formula  system  method  remark  sample-to-sample standard deviation of the lowest-energy-site formation energy, charge state +2 [eV]  sample-to-sample standard deviation of the lowest-energy-site formation energy, charge state 0 [eV]
V_O in a-In-Ga-O (In:Ga = 1:5)  Fermi level at the conduction band minimum, against ½O2  HISS  a learned potential made the glass; not checked against measurements  0.18  0.27